{"compound": "reaction chd* → cyclo[CH2CHCHCHCHCH]* + H* on Mo(110) precovered with 1.7 PhEt per nm²", "system": "1.75 nm² cell, PhEt: ethylbenzene, chd: 1,3-cyclohexadiene", "method": "optB88-vdW//rev-vdW-DF2", "remark": "the same calculation in rev-vdW-DF2 missed its lab check on clean surfaces' barriers; the layer rearranges into a higher form than its reference, and a lower one may exist; the search may have missed a lower arrangement of the layer", "E_a from the adsorbed reactant [eV]": 0.32}
{"compound": "reaction Ni(dmap)2* → Ni(dmap)* + dmap* on Ni/Si-terminated NiSi(010) (axes b < a < c)", "system": "dmap: 1-dimethylamino-2-propoxide", "method": "RPBE//rev-vdW-DF2", "remark": "may include a sideways shift of the top layer, which this method favours; the top lies below the separated reactants or products", "E_a from the adsorbed reactant [eV]": -0.07}
{"compound": "loss of one Cl atom from adsorbed RhCl(CO) to the Rh(100) surface, leaving Rh(CO)* and Cl*", "method": "optB88-vdW//rev-vdW-DF2", "remark": "the same calculation in rev-vdW-DF2 missed its lab check", "E_a from the adsorbed reactant [eV]": 0.19}
{"compound": "the reaction Ir(C2H4)2(Cp)* → Ir(C2H4)(Cp)* + C2H4* on Ir(211) precovered with 7.7 NH per nm²", "system": "1.82 nm² cell", "method": "RPBE//rev-vdW-DF2", "remark": "an adsorbate's ring lies on the surface, and has nearly left its metal; the barrier may be too high, as the path starts above the reactants' lowest state; DFT didn't follow the whole path; the reactant is unbound in this method, so this means little", "E_a from the adsorbed reactant [eV]": 0.04}
{"compound": "HCOOH(ads) → CHOH(ads) + O(ads) on Ru(0001) at a F precoverage of 11.8 nm⁻²", "system": "cell cross-section 1.02 nm^2", "method": "RPBE//rev-vdW-DF2", "E_a from the adsorbed reactant [eV]": 2.29, "reverse activation barrier from the separately adsorbed products [eV]": 0.48, "transition-state energy relative to the gas-phase reactant [eV]": 1.80, "transition-state destabilisation relative to the clean surface, both energies referenced to the gas (positive = less stable) [eV]": 1.08}
{"compound": "reaction Ni(CH2CHCH2)(Cp)* → Ni(CH2CHCH2)* + (Cp)* on Si-terminated NiSi2(111) precovered with 5.2 I per nm²", "system": "cell cross-section 1.15 nm^2", "method": "RPBE//rev-vdW-DF2", "remark": "DFT didn't follow the whole path; the reactant is unbound in this method, so this means little", "E_a from the adsorbed reactant [eV]": 1.67}
{"compound": "Al(CH3)2ClI* → Al(CH3)2I* + Cl* on Al/Cu-terminated θ-CuAl2(101)", "method": "optB88-vdW//rev-vdW-DF2", "remark": "the same calculation in rev-vdW-DF2 missed its lab check", "E_a from the adsorbed reactant [eV]": 0.29}
{"compound": "the reaction CH2N* → HCN* + H* on Al-terminated Ni2Al3(10-11)", "method": "optB88-vdW//rev-vdW-DF2", "remark": "the same calculation in rev-vdW-DF2 missed its lab check", "E_a from the adsorbed reactant [eV]": 1.22}
{"compound": "the reaction AlH(CH3)2* → AlH(CH3)* + CH3* on Al-terminated RuAl(100) precovered with 14.9 Al per nm²", "system": "1.07 nm² cell", "method": "optB88-vdW//rev-vdW-DF2", "remark": "the same calculation in rev-vdW-DF2 missed its lab check on clean surfaces' barriers; the barrier may be too high, as the path starts above the reactants' lowest state; the layer is metastable; further bonds break past the saddle", "E_a from the adsorbed reactant [eV]": 0.56, "reverse activation barrier from the separately adsorbed products [eV]": 0.59, "transition-state energy relative to the gas-phase reactant [eV]": -0.95, "transition-state destabilisation relative to the clean surface, both energies referenced to the gas (positive = less stable) [eV]": 0.37}
{"compound": "dissociation of adsorbed Cu(CH3N(CH3)CH2C(CH3)O) into adsorbed Cu and adsorbed CH3N(CH3)CH2C(CH3)O on the Al/Cu-terminated (001) surface of η2-CuAl, indexed with b < c < a", "method": "r2SCAN+rVV10//rev-vdW-DF2", "remark": "the same calculation in rev-vdW-DF2 missed its lab check; the saddle has no imaginary mode on a rigid slab", "E_a from the adsorbed reactant [eV]": 0.78}
{"compound": "reaction Hf(HBr)N* → HfN* + HBr* on Hf/N-terminated HfN(100)", "method": "rev-vdW-DF2", "remark": "this method missed its lab check; freeing the products takes more than this barrier; a reactant or product has no intact minimum; further bonds break past the saddle", "E_a from the adsorbed reactant [eV]": 0.21}
{"compound": "the reaction Co(CH2CHCH2)(CO)3* → Co(CH2CHCH)(CO)3* + H* on Si-terminated CoSi2(111) precovered with 6.1 CH2CHCH2 per nm²", "system": "1.49 nm² cell", "method": "rev-vdW-DF2", "remark": "this method missed its lab check on clean surfaces' barriers; the surface itself rearranges", "E_a from the adsorbed reactant [eV]": 2.34, "transition-state energy relative to the gas-phase reactant [eV]": 1.83}